Compound & Space group & Method & Remark & Result \\
\hline
MgZrPd$_{2}$Bi$_{2}$ & No. 122 & r²SCAN & - & permittivity at 633 nm (ε1) 15; permittivity at 633 nm (ε2) 21 \\
HfPdAu2 & Pmmn & r²SCAN & - & formation energy -0.65 eV/atom \\
La$_{2}$RhAl & No. 38 & r²SCAN & - & electrons per atom (filled shells, Al 3p) 2.0; band centre from the Fermi level (filled shells, Al 3p) -1.84 eV \\
Eu$_{2}$Pt$_{2}$O$_{7}$ & No. 227 & r²SCAN & - & electrons per atom (filled shells, Eu 5d) 1.1; band centre from the Fermi level (filled shells, Eu 5d) -3.95 eV; electrons per atom (filled shells, Eu 4f) 6.2; band centre from the Fermi level (filled shells, Eu 4f) -1.47 eV; electrons per atom (filled shells, Pt 5d) 7.6; band centre from the Fermi level (filled shells, Pt 5d) -3.76 eV \\
CsNa2CuS2 & I4/mmm & r2SCAN+rVV10 & - & electron effective mass 0.37 m_e \\
Y2Pd3 & Immm & r²SCAN & - & formation energy -0.88 eV/atom \\
C6H10FNO4 & P-1 & HSE06 & - & calculated band gap 6.16 eV \\
Sr$_{5}$Pd$_{3}$ & No. 140 & r²SCAN & - & formation energy -0.49 eV/atom \\
lithium disilicate & No. 37 & r²SCAN & - & elastic constant (C44) 40.7 GPa; elastic constant (C55) 68.5 GPa; elastic constant (C66) 58.1 GPa \\
YbAgSe$_{2}$ & No. 19 & HSE06 & - & sizes of the largest moments within atomic spheres (Yb) 0.94 μB \\
NdAuO$_{3}$ & No. 57 & HSE06 & 4f levels left out & calculated band gap 3.59 eV \\
LaZrF$_{7}$ & No. 4 & r²SCAN & - & elastic constant (C46) 1.9 GPa \\